bare Cu(111) slab, reaction Ru(EtCp)2 → Ru(EtCp)* + EtCp* (Ru(EtCp)2 = bis(ethylcyclopentadienyl)ruthenium) at a full inhibitor layer of imidazole (bound by imidazole → C3H3N2* + ½ H2; 6.1 per nm²), less one molecule per cell,, 1.48 nm² surface unit cell, gas-phase pressure of 10 Pa by transition-state theory on optB88-vdW//r2SCAN+rVV10 (remark: not checked against measurements; a surface atom is drawn up, over an unknown barrier; from a constrained structure, not a true saddle; its electronic state is in doubt; the final products' energy is unknown; with estimated vibrations) => lg(r_net / s⁻¹) per site, competing pathways excluded, T = 150 °C -39.5, lg(r_net / s⁻¹) per site, competing pathways excluded, T = 250 °C -32.1, lg(r_net / s⁻¹) per site, competing pathways excluded, T = 350 °C -27.0
bare W(110) slab, reaction C2H5S* → C2H5* + S* at a full inhibitor layer of diethyl disulfide (bound by Et2S2 → 2 C2H5S*; 2.7 per nm²), in-plane cell area 1.48 nm² by transition-state theory on r2SCAN+rVV10 (remark: this method missed its lab check on layers' densities and losses; with estimated vibrations) => forward Arrhenius activation energy at 250 °C 0.21 eV, logarithmic forward prefactor log10(ν_f/s⁻¹) at 250 °C 13.1, log10[k₊ (s⁻¹)] for the forward reaction at 250 °C 11.1, log10 of the site-normalised forward rate (s⁻¹) at 250 °C, reverse step neglected 11.1
amorphous HfO₂ with 6.7 OH/nm², reaction O-H* + HfCpCl3 → O-HfCl3* + CpH (HfCpCl3 = trichloro(cyclopentadienyl)hafnium) at a full inhibitor layer of acetic acid (bound by AcOH + OH* → C2H3O2* + H2O; 6.7 per nm²), less one molecule per cell,, in-plane cell area 1.19 nm² by r2SCAN+rVV10 (remark: not checked against measurements; a surface atom is drawn up, over an unknown barrier; one patch of a glass that a learned potential made) => adsorbed-product state energy with respect to the isolated reactants -0.48 eV, reaction energy from the separated reactants to the separated products -0.07 eV
dehydrated a-SiO₂ (1.4 free OH nm⁻², strained and exposed Si), reaction [C4H9S]* + Ru(tmm)(CO)3 → [C4H9S]Ru(tmm)(CO)2* + CO (Ru(tmm)(CO)3 = tricarbonyl(trimethylenemethane)ruthenium) at a full inhibitor layer of butanethiol (bound by BuSH → C4H9S* + H*; 0.7 per nm²), 1.45 nm² surface unit cell, gas-phase pressure of 10 Pa by transition-state theory on optB88-vdW//r2SCAN+rVV10 (remark: not checked against measurements; an unconfirmed saddle; one patch of a glass that a learned potential made; the slab has a lower form; with estimated vibrations) => lg(r_net / s⁻¹) per site, competing pathways excluded, T = 150 °C -12.2, lg(r_net / s⁻¹) per site, competing pathways excluded, T = 250 °C -10.1, lg(r_net / s⁻¹) per site, competing pathways excluded, T = 350 °C -8.6
bare Ru(0001), reaction [C4H9S]* + TiI4 → I* + [C4H9S]TiI3 at a full inhibitor layer of butanethiol (bound by BuSH → C4H9S* + ½ H2; 5.7 per nm²), less one molecule per cell,, 1.57 nm² cell by optB88-vdW//r2SCAN+rVV10 (remark: not checked against measurements; from a constrained structure, not a true saddle; the products lie above the transition state; the top may be a constrained point on the way into the layer) => transition-state energy referenced to the reactants at infinite separation -0.04 eV
clean TiN (100) facet, reaction Mo(CO)6 → Mo(CO)5* + CO* at a full inhibitor layer of acetylacetone (enol) (bound by Hacac → C5H7O2* + ½ H2; 3.4 per nm²), less one molecule per cell,, in-plane cell area 1.78 nm² by r2SCAN+rVV10 (remark: not checked against measurements) => adsorbed-product state energy with respect to the isolated reactants -0.44 eV